4H-SiC (P63mc), point defect Au_{Si}, 4H polytype, charge -1, spin 1, on the hexagonal site of Si, about Cs symmetry, nucleus: C with 4 Si at 1.87 to 1.89 Å, 4.78 Å from the atom with the most spin, mean of 4 alike
functional: hybrid DFT (HSE06)
remark: the ground state is unsure
isotropic ¹³C hyperfine coupling a: 7.44 MHz
axial ¹³C hyperfine coupling b (A∥ = a + 2b): 2.21 MHz
net spin on the atom (in its Voronoi cell): 0.038 electrons
net s spin on the atom (in its PAW sphere): 0.003 electrons
net p spin on the atom (in its PAW sphere): 0.023 electrons

C (Fd-3m), Mg on C's site next to interstitial H, charge 0, spin 1/2, about Cs symmetry, nucleus: C with 4 C at 1.50 to 1.60 Å and 1 Mg at 2.01 Å, 1.53 Å from the atom with the most spin, mean of 2 alike
functional: DD-PBE0 on HSE06 geometries
isotropic ¹³C hyperfine coupling a: -9.30 MHz
axial ¹³C hyperfine coupling b (A∥ = a + 2b): 1.47 MHz
net spin on the atom (in its Voronoi cell): 0.003 electrons